First-principles data

Calculations on Ba4SiGeS4Se4 [Pm] with r²SCAN yield a d_min(Ba–first shell) of 3.191 Å and a maximum first-shell bond length around barium of 4.129 Å. Calculations on Ba2BiSbO6 [R-3] (-1% biaxial strain in the (0001) plane) with r²SCAN (remark: doubtful: two programs disagree under PBEsol) yield a d_min(Ba–first shell) of 2.753 Å and a maximum first-shell bond length around barium of 2.753 Å.